We ran HSE06 on RbCeTa2O7 in P4/mmm, No. 123 and found that its theoretical band gap is 2.81 eV.

We ran r2SCAN+rVV10 on C7H17Br2MnNO4 in P21 and found that its mean electron mass is 18.00 electron masses.

When Ag7Zn5In in Imm2, No. 44 is calculated with r²SCAN, the colour CIELAB (L*) is 91, the colour CIELAB (a*) is 0.00, the colour CIELAB (b*) is 1 and the colour CIELAB (C*) is 1.

We ran r2SCAN+rVV10 on Tl2PdI4 in P4/mmm and found that its energy above hull is 35 meV/atom, its cohesive energy is 2.63 eV/atom, its density is 6.14 g/cm³ and its formation energy with spin-orbit coupling is -0.440 eV/atom.

We ran r²SCAN on ZrNb5C5 in C2/m and found that its elastic constant (C46) is -1.6 GPa.

We ran r²SCAN on Na2SO4 in Cmcm, No. 63 and found that its mean electron mass is 0.53 electron masses.

We ran r²SCAN on Zr2N in I41/amd, No. 141 and found that its interband ε2 (3 eV) is 13 and its interband ε2 (5 eV) is 5.4.

When Ca3Au2Pb in P4/mmm is calculated with r²SCAN, the nearest neighbours (Ca–Au) is 3.12 Å and the nearest neighbours (Ca–Pb) is 3.38 Å.